Calculated properties

r2SCAN+rVV10 predicts that the band of the bend of OH bonded to Si (mixed with the motion of the slab's own bonds; Si-O stretch of OH bonded to Si; the lower in wavenumber of 2 such; 2 modes per cell) at the reacting site before the step O-HfCl3* + N2H4 → O-HfCl2(NHNH2)* + HCl (earlier: HfCl4 binds at O-H and loses Cl as HCl) on α-cristobalite SiO2(101) with 4.9 single silanols per nm² (1.6 nm² cell) (remark: less sure, as it couples to atoms that were held) has a relative weight of the specified vibration in the band of 65 %. DD-r2SCAN predicts that the Ta_Hf-Ba_Hf associate in monoclinic hafnia in #14 (net spin 0 μB at charge -1 and 1 μB at charge -2) (remark: from an extrapolated curve; such barriers missed their lab check, and real ones can be far lower) has a classical electron capture barrier at charge -1 from the configuration coordinate diagram of 0.01 eV.